{"formula": "HfO₂(1̄11) (monoclinic, hydroxylated, 2.3 terminal OH + 2.3 bridging OH + 2.3 H₂O per nm²)", "case": "O atom (bonded to H and C, and to Hf of the surface) of intact adsorbed MeOH, surface coverage 0.76 nm⁻²", "xc": "r²SCAN on r²SCAN+rVV10 geometries", "initial-state Bader charge of O (no core hole) [e]": -1.26, "O Bader charge (core-hole state, incl. hole charge) [e]": -0.81, "number of electrons gained by the adsorbate on core-hole formation from Bader analysis, which overestimates the charge transfer": 0.17}